First-principles data

r2SCAN+rVV10 predicts that a neutral S vacancy in Cs2Ge2S5 in C2/c (S-rich) has a formation energy of 1.16 eV.
DFT-r2SCAN predicts that cubic RuIr<sub>7</sub> in Fm-3m, #225 has a formation energy of -0.03 eV per atom.
r2SCAN+U+rVV10 gives tetragonal Cs<sub>3</sub>MnCl<sub>5</sub> in I4/mcm, #140 a shear modulus of 9 GPa and a Young's modulus of 23 GPa.
DFT-r2SCAN gives monoclinic Ta<sub>2</sub>Al<sub>3</sub> in C2/m, #12 a calculated band gap of 0.00 eV.
an optimally tuned hybrid (PBE-based) predicts that Ag3Ge5P6 in I-43m has a tuned share of exact exchange at short range of 16.8 % and a spread of the Wannier function that it's tuned on of 3.59 Å².
DFT-r2SCAN predicts that Sc3AsS in Pnma (remark: the magnetic order is undecided) has a largest atomic moment of 0.11 μB, a magnetisation of 0.05 T, a size of the spin polarisation at Fermi level of 5 % and a lead of parallel spins over the best other order of 1 meV per magnetic atom.
DFT-r2SCAN gives the (001) surface of Hf2V2C3 in C2/m a work function of 3.99 eV.
DFT-r2SCAN predicts that cubic Hf<sub>3</sub>Ge in Pm-3m, #221 has a volume of 19.7 Å³ per atom.